| formula | symmetry | system | functional | result |
|---|---|---|---|---|
| AuAg | P21/m | - | r²SCAN | near-Fermi-level density of states (DOS, window half-width ≈ 0.2 eV) 0.246 states/eV per atom; Fermi velocity averaged over the Fermi surface 12.38 10⁵ m/s |
| YTaN2O | C2/m | - | GGA-PBEsol | electron band mass 0.44 m₀ |
| tetragonal zircon BiVO4 | - | uniaxial strain ∥ [001]: +0.75% | HSE | calculated minimum direct band gap 3.850 eV; strain energy per atom 0.529 meV per atom; σ (uniaxial, tension positive) 1.665 GPa |
| InGa4PSb4 | I-4 | - | GGA-PBEsol | Debye temperature from elastic constants 262.1 K |
| ZrCu4Cd | F-43m | - | LDA | E_form -0.20 eV per atom |
| Mn2Co21B6 | Fm-3m | at 3 GPa | PET-OMat-S (machine-learned potential) | average volume per atom 9.5 Å³ per atom |
| In2Cu | P-3m1 | - | MS1 | average volume per atom 20.6 Å³ per atom |
| CBrAs | R3m | - | r2SCAN+rVV10 | E_form 0.96 eV per atom |